{"compound": "F diffusion along the Σ17 (530)[001] symmetric tilt grain boundary in bcc Mo", "method": "RPBE", "remark": "the same calculation in r2SCAN missed its lab check", "excess energy of F on a substitutional site over the most favorable F configuration there [eV]": 0.00, "ΔE(F_i) relative to the most stable F state there [eV]": 0.07}